Computed values

Calculations on a Si vacancy near the SiO2/Si0.75Ge0.25(110) interface (Si0.75Ge0.25 strained to Si) (8.5 Å into Si0.75Ge0.25 from interface no. 2, site having 1 Ge and 3 Si atoms as bonding partners) with r2SCAN (remark: one site in one model; one charge is only metastable; a nearby site is lower; a lower state of another sort isn't counted; the same calculation in HSE06 missed its lab check) yield an ε(+1/0) − E_VBM, Si0.75Ge0.25 of -0.35 eV and an ε(-1/-2) − E_VBM, Si0.75Ge0.25 of 0.68 eV.